First-principles data

Calculations on a Ga atom (neighbours O at 1.80, 1.85 and 1.90 Å; H at 1.60 Å; nearest metal In at 2.95 Å; 1.6 Å from the defect) at an O vacancy holding one H (charge -1; as H on metal; the missing O was bonded to 2 In and 1 Ga; nearest metals Ga at 2.1 Å, Ga at 2.3 Å, In at 2.6 Å, In at 2.8 Å and In at 3.5 Å) in glassy InGaZnO$_{4}$ with HSE06 on r2SCAN geometries (remark: such values missed their lab check; a learned potential made the glass; it may ionize in a larger cell; metals trap two of the electrons, and in HSE06 such forms are almost never as stable as charge +1) yield a ⁷¹Ga quadrupolar coupling constant C_Q of 22.2 MHz and an asymmetry η$_{Q}$ of the quadrupole coupling tensor of 0.89.